First-principles data

r²SCAN run on monoclinic manganese molybdate (space group P2/c), neutral point defect Li_i, 24-atom cell (remark: not the ground state) finished: largest displacement of a host atom = 0.145 Å
GGA-PBE run on Zr2Co21B6 (space group Fm-3m), neutral B interstitial, 29-atom cell finished: largest displacement of a host atom = 0.054 Å
GGA-PBEsol run on rhombohedral ordered Ge1.5Si1.5N4 (space group R3), neutral point defect N_i, 28-atom cell finished: largest displacement of a host atom = 0.692 Å
GGA-PBE run on alpha-cristobalite SiO2 (space group P41212), neutral O interstitial, 24-atom cell finished: largest displacement of a host atom = 0.860 Å
GGA-PBEsol run on orthorhombic lanthanum tantalate, neutral point defect H_i, 24-atom cell finished: largest displacement of a host atom = 0.649 Å
r²SCAN run on monoclinic Ga4Al2P5N (space group C2), neutral point defect Al_i, 36-atom cell finished: largest displacement of a host atom = 0.311 Å
r²SCAN run on NiCuAl (space group P3m1), neutral N interstitial, 27-atom cell finished: largest displacement of a host atom = 0.142 Å
GGA-PBEsol run on trigonal CaCd2Sb2 (space group P-3m1), neutral point defect H_i, 30-atom cell finished: largest displacement of a host atom = 0.415 Å
GGA-PBEsol run on chalcopyrite copper aluminium diselenide (space group I-42d), neutral point defect Cu_i, 32-atom cell finished: largest displacement of a host atom = 0.349 Å
GGA-PBE run on monoclinic CsBi (space group P21/c), neutral point defect v_Bi (site 3 of 4), 32-atom cell finished: largest displacement of a host atom = 0.432 Å
r²SCAN run on rhombohedral Zr3Si3N8 (space group R3), neutral point defect v_N (next to 2 Si), 28-atom cell finished: largest displacement of a host atom = 0.289 Å
GGA-PBE run on VS2O8 (space group R3), neutral Li interstitial, 33-atom cell finished: largest displacement of a host atom = 0.253 Å
GGA-PBE run on tetragonal WReO6 (space group P4/mmm), neutral point defect Cu_i, 32-atom cell finished: largest displacement of a host atom = 0.034 Å
GGA-PBEsol run on orthorhombic IGZO (space group Imma), neutral point defect O_i, 28-atom cell finished: largest displacement of a host atom = 0.807 Å
rev-vdW-DF2 run on orthorhombic ordered W0.5Mo0.5Se2 (space group Pmmn), neutral point defect Mo_i, 24-atom cell finished: largest displacement of a host atom = 1.047 Å
GGA-PBE run on ScInAl2N4 (space group Pm), neutral Sc interstitial, 32-atom cell finished: largest displacement of a host atom = 0.866 Å